With transition-state theory on r2SCAN+rVV10, we obtain for the reaction [C4H3N]H* + Hf(NMe2)4 → [C4H3N]Hf(NMe2)3* + HNMe2 (Hf(NMe2)4 = tetrakis(dimethylamido)hafnium) at a full inhibitor layer of pyrrole (bound by pyrrole → C4H4N* + ½ H2; 4.7 per nm²) on bare W(110) slab (1.48 nm² supercell, gas pressure 10 Pa) (remark: not checked against measurements; with estimated vibrations) an Arrhenius activation energy of the gaseous product's desorption step, 250 °C of 0.67 eV, a base-10 logarithm of the Arrhenius A factor for release of the gaseous product from the surface, in s⁻¹, at 250 °C of 18.2 and a log10[k_des(product) (s⁻¹)] at 250 °C of 11.8. With transition-state theory on ωB97M-V//r2SCAN+rVV10, we obtain for the reaction O-H* + SiMe3(OMe) → O-SiMe3* + MeOH (SiMe3(OMe) = methoxytrimethylsilane) on amorphous HfO2 surface bearing 6.7 OH groups per nm² (1.19 nm² supercell, gas pressure 10 Pa) (remark: not checked against measurements; one patch of a glass that a learned potential made) an Arrhenius activation energy of the gaseous product's desorption step, 250 °C of 0.70 eV and a log10[k_des(product) (s⁻¹)] at 250 °C of 11.6. With transition-state theory on ωB97M-V//r2SCAN+rVV10, we obtain for the reaction O-H* + RuCp2 → O-Ru(C5H5)* + CpH (RuCp2 = bis(cyclopentadienyl)ruthenium) on amorphous SiO2 surface bearing 4.1 OH groups per nm² (1.45 nm² supercell, gas pressure 10 Pa) (remark: not checked against measurements; includes a surface proton's move; one patch of a glass that a learned potential made; the reference surface relaxed to a lower form; the slab has a lower form) an Arrhenius activation energy of the gaseous product's desorption step, 250 °C of 0.82 eV and a log10[k_des(product) (s⁻¹)] at 250 °C of 10.1. Calculations on the reaction O-H* + HfCp2Cl2 → O-Hf(C5H5)2Cl* + HCl (HfCp2Cl2 = dichlorobis(cyclopentadienyl)hafnium) on amorphous Al2O3 surface bearing 7.2 OH groups per nm² (1.11 nm² supercell, gas pressure 10 Pa) with transition-state theory on HSE06-D3(BJ)//r2SCAN+rVV10 (remark: not checked against measurements; one patch of a glass that a learned potential made; the slab has a lower form; with estimated vibrations) yield an Arrhenius activation energy of the gaseous product's desorption step, 250 °C of 0.23 eV and a log10[k_des(product) (s⁻¹)] at 250 °C of 12.4.